{"compound": "TiTa₂Si₂", "space_group": "P4/mbm", "method": "GGA-PBEsol", "formation energy [eV per atom]": -0.74}
{"compound": "BaSrTe₂", "space_group": "R3m", "method": "r²SCAN", "formation energy [eV per atom]": -2.01}